Computed values

tetragonal HfSiC2 (#115) by DFT (r2SCAN) => formation enthalpy -0.12 eV/atom
CoNi2PdGe4 (Pm) by PET-OMat-S (machine-learned potential) => formation enthalpy -0.30 eV/atom
rhombohedral SnAt2 (#166), fixed PbAt2 cell by r2SCAN+rVV10+SOC => effective mass of electrons 0.15 m₀
trigonal lead manganese chloride (PbMn2Cl6) (#162) by DFT-PBEsol => total magnetic moment per atom 1.11 μB per atom
orthorhombic sodium indium chloride (NaIn2Cl3) (#71) by DFT-PBEsol => formation enthalpy -1.11 eV/atom
orthorhombic magnesium aluminum selenide (MgAl2Se4) (#39) by MS-PBEl => effective mass of electrons 0.34 m₀
wolframite WNiO4, +4.5% uniaxial deformation along [010] by B1WC => calculated bandgap 3.01 eV [observed: unstrained WNiO4 (wolframite, P2/c): band gap 2.97 eV]
orthorhombic scandium zinc oxide (Sc3ZnO) (#63) by MACE-MPA-0 (machine-learned potential) => formation enthalpy -1.41 eV/atom